When a film of amorphous HfO$_{1.71}$N$_{0.19}$ on monolayer WSe$_2$ is calculated with dielectric-dependent PBE0 (remark: a learned potential made the glass; this method failed its lab check), the computed gate dielectric bandgap is 5.295 eV.
We ran HSE06 on the zinc-blende BeTe (110)/tetragonal AlInAs$_2$ (100) [zincblende (110)] interface, fit 2 (remark: not checked against measurements) and found that its valence band offset ΔE$_v$ (positive if lower in AlInAs$_2$) is -0.17 eV and its conduction band offset ΔE$_c$ (positive if lower in AlInAs$_2$) is 0.80 eV.